First-principles data

Compound  Symmetry  Functional  Remark  Pugh's ratio B/G  Longitudinal sound velocity [km/s]  S-wave velocity V_S [km/s]  Average sound velocity [km/s]  Debye temp. [K]  Glass limit of κ_lat [W/(m K)]
K5La4Si4O16F  I-4  r2SCAN  -  2.30  5.77  3.03  3.39  414  1.1
BaScMgPt2  I-4m2  r2SCAN  metallic, and in good metals electrons carry most of the heat  2.74  3.58  1.78  1.99  207  0.48
Ta3Al2  P4132  r2SCAN  metallic, and in good metals electrons carry most of the heat  1.70  5.26  3.02  3.35  390  0.96
Pt9Zn2Sb  P4/mmm  r2SCAN  metallic, and in good metals electrons carry most of the heat  3.11  4.23  2.01  2.26  271  0.74